Computed values

According to HSE, TaAlLi2O5 in No. 129 has a theoretical least direct gap of 6.49 eV.